Simulation summary

Within rev-vdW-DF2, Al(N(CH3)2)3 adsorbed on Al-terminated RuAl(100) precovered with 22.3 Ru per nm² (1.61 nm² cell) (remark: the program warned about an electronic state; the search may have missed a lower arrangement of the layer) is found to have a shortest interfacial Al–Ru bond, adsorbate Al to surface Ru of 2.49 Å, a shortest interfacial N–Ru bond, adsorbate N to surface Ru of 2.15 Å, a longest aluminum-nitrogen bond length in the adsorbate of 1.97 Å and a longest carbon-nitrogen bond length in the adsorbate of 1.48 Å.